Simulation summary

r2SCAN+rVV10 gives CdS$_2$ (Pnnm) an enthalpy of formation of -0.5 eV atom⁻¹. r2SCAN+rVV10 gives HgGa$_2$S$_3$Br$_2$ (Amm2) an enthalpy of formation of -0.7 eV atom⁻¹. r2SCAN gives Na3OCl (Pm-3m) a density of 2.24 g/cm^3, an E$_{hull}$ (compound itself excluded from the hull) of 7 meV/atom and a cohesive energy E$_c$ of 3.12 eV atom⁻¹. r2SCAN+rVV10 gives the (101) surface of AgCuBeSiTe4 (I-4) an E$_{surf}$ of 0.5 J/m2. r2SCAN predicts that neutral Vac$_\text{N}$ in Ca$_4$ReN$_4$ (P-1) (at the N-rich extreme) has an E$_{form}$ of 2.9 eV. r2SCAN+rVV10 gives the Ac$_2$MgHfTe$_6$ (001) surface (P2$_1$/c) an E$_{surf}$ of 0.5 J/m2. r2SCAN predicts that FeSi$_{22}$O$_{44}$(PO$_4$) (P1) has a volume per atom of 13 Å^3/atom. r2SCAN predicts that Ba$_7$Nb$_6$O$_{21}$ (R-3m) has an enthalpy of formation of -3.2 eV atom⁻¹.